Task: estimate the Boltzmann equation in r2SCAN result for LaBO3 (lanthanum orthoborate) (space group Cc, monoclinic) (temperature: 300).
Answer: mean ratio of phonon line width to phonon frequency at 300 K (DFT-BTE, r2SCAN) 26.40 %

Q: What does Boltzmann equation in r2SCAN give for alpha-trizinc diphosphide (space group P42/nmc, tetragonal) (temperature: 300)?
A: The mean ratio of phonon line width to phonon frequency at 300 K (DFT-BTE, r2SCAN) is 10.31 %.

Task: estimate the Boltzmann equation in r2SCAN result for Zn3As2Se6 (space group I-43m, cubic) (temperature: 300).
Answer: mean ratio of phonon line width to phonon frequency at 300 K (DFT-BTE, r2SCAN) 0.80 %

Q: What does Boltzmann equation in r2SCAN+rVV10 give for Ru2TaIn (space group Fm-3m, cubic) (temperature: 300)?
A: The mean ratio of phonon line width to phonon frequency at 300 K (DFT-BTE, r2SCAN) is 0.39 % and the relative coherence contribution to the lattice thermal conductivity at 300 K (BTE, r2SCAN) is 0.55 %.

Task: estimate the Boltzmann equation in r2SCAN+rVV10 result for LiGa6Si (space group Imm2, orthorhombic).
Answer: mean ratio of phonon line width to phonon frequency at 300 K (DFT-BTE, r2SCAN) 9.74 %

Task: estimate the Boltzmann equation in r2SCAN result for Si41C39 (space group P-4, tetragonal) (temperature: 300).
Answer: mean ratio of phonon line width to phonon frequency at 300 K (DFT-BTE, r2SCAN) 0.15 %

Task: estimate the Boltzmann equation in r2SCAN result for Ag5Mn4Ga5CrTe15 (space group Cm) (temperature: 300).
Answer: mean ratio of phonon line width to phonon frequency at 300 K (DFT-BTE, r2SCAN) 2.55 %

Task: estimate the Boltzmann equation in r2SCAN result for ZnThN2 (space group Pnma).
Answer: mean ratio of phonon line width to phonon frequency at 300 K (DFT-BTE, r2SCAN) 9.00 %

Q: What does Boltzmann equation in r2SCAN give for K2LiVO4 (space group P212121, orthorhombic) (temperature: 300)?
A: The mean ratio of phonon line width to phonon frequency at 300 K (DFT-BTE, r2SCAN) is 8.20 %.

Q: What does Boltzmann equation in r2SCAN+rVV10 give for cinnabar mercury(II) telluride (space group P3121, trigonal) (temperature: 300)?
A: The mean ratio of phonon line width to phonon frequency at 300 K (DFT-BTE, r2SCAN) is 9.13 %.

Q: What does Boltzmann equation in r2SCAN give for KTlZnSiTe4 (space group I222, orthorhombic) (temperature: 300)?
A: The mean ratio of phonon line width to phonon frequency at 300 K (DFT-BTE, r2SCAN) is 10.23 %.

Task: estimate the Boltzmann equation in r2SCAN result for K2BaBeI6 (space group Cmc21) (temperature: 300).
Answer: mean ratio of phonon line width to phonon frequency at 300 K (DFT-BTE, r2SCAN) 9.19 %